[r2SCAN+D3(BJ)] 2H-SnS2, +2% biaxial strain in the (0001) plane, other dimensions held: direction-averaged hole mass mh (harmonic mean) = 0.584 m₀, strain energy per atom = 9.304 meV atom⁻¹, half-trace of the in-plane stress tensor (compression negative) = 3.180 GPa
[PBEsol+SOC] hcp Y (P63/mmc), +0.75% biaxial strain in the (11-20) plane: D(E) averaged from about 0.2 eV below to about 0.2 eV above EF = 1.978 states/eV per atom, average band velocity magnitude at EF = 2.543 10⁵ m/s